Computed values

When an In atom (bonded to 5 O; 3.45 Å from the defect) at interstitial H (charge -1; as H on metal; nearest metals Ga at 1.6 Å, Zn at 1.8 Å, In at 2.5 Å, Zn at 2.7 Å and Ga at 3.1 Å) in amorphous In-Ga-Zn-O (In:Ga:Zn = 4:1:1) is calculated with DFT-r2SCAN (remark: not checked against measurements; a learned potential made the glass; usually not the lowest form at this charge; includes a lasting rearrangement of the glass; without the cell's charged background, about 0.2 eV higher per unit of positive charge; with the core hole its sign may differ), the initial-state In 1s binding-energy shift (relative to its element's mean in the defect-free film) is -0.37 eV and the initial-state In 1s binding-energy shift (relative to the same atom without the defect) is 0.04 eV.
When As_{N}-Li_{Ga} in wurtzite GaN (space group #186) (charge +1, spin 1/2, about C1 symmetry, nucleus: As with 1 N at 2.01 Å, 1 Li at 2.32 Å and 2 Ga at 2.41 to 2.46 Å, part of the defect and with the most spin) is calculated with DFT-HSE06 (remark: a lower, rearranged state exists; the isotropic part lacks core polarization; in a test radical the isotropic part was over 25% off the all-electron value), the isotropic ⁷⁵As hyperfine coupling a is 294 MHz and the axial ⁷⁵As hyperfine coupling b (A∥ = a + 2b) is 162 MHz.
We ran RPBE on rescaled r²SCAN geometries on the bound vacancy–bromine pair in Cu (space group #225) (Br next to 12 Cu, including the vacancy's formation, Br taken from HBr with release of H2) (remark: not checked against measurements) and found that its solution energy (without zero-point energy) is 2.69 eV and its solution energy (with zero-point energy from r2SCAN) is 2.68 eV.
When a freestanding (1̄11)-oriented monoclinic ZrO₂ (P21/c) thin film with a thickness of 6 cation layers (bare, doped with 1 Ca for Zr and 1 O vacancy per 44 Å² cell, dopants in the outermost cation layer) is calculated with r²SCAN+rVV10 (remark: not checked against measurements), the mean change on doping in the bond vectors of cation layer 1 (counted from the face near the dopants) is 0.41 Å, the mean change on doping in the bond vectors of cation layer 2 (counted from the face near the dopants) is 0.08 Å, the mean change on doping in the bond vectors of cation layer 3 (counted from the face near the dopants) is 0.02 Å, the mean change on doping in the bond vectors of cation layer 4 (counted from the face near the dopants) is 0.01 Å, the mean change on doping in the bond vectors of cation layer 5 (counted from the face near the dopants) is 0.00 Å and the mean change on doping in the bond vectors of cation layer 6 (counted from the face near the dopants) is 0.00 Å.